Computed values

formula & symmetry & method & bulk modulus B$_0$ [GPa] \\
\hline
MgLaNO & P4/mmm & DFT (PBEsol) & 126 \\
NiCu4Sn & F-43m & r2SCAN meta-GGA & 143 \\
CaYIr2 & P4/mmm & PET-OMat-S (machine-learned potential) & 96 \\
ordered Sn$_{0.5}$Ge$_{0.5}$Pb$_2$ & P3m1 & HSE06 hybrid DFT & 34 \\